DFT results

Compound  Case  Method  Remark  Segregation energy from the fifth atomic layer to the top atomic layer (a covered site) (negative if favourable) [eV]  Segregation energy from the fifth atomic layer to the top atomic layer (a threefold site) (negative if favourable) [eV]  Segregation energy from the fifth atomic layer to the third atomic layer (negative if favourable) [eV]
H-precovered GaN(0001)  neutral Y atom on Ga's site, θ_H = 0.75 ML, cell area 1.05 nm²  HSE06-D3(BJ)//r²SCAN+rVV10  r2SCAN+rVV10 missed its lab check; includes a rearrangement of the surface  0.32  -1.30  0.07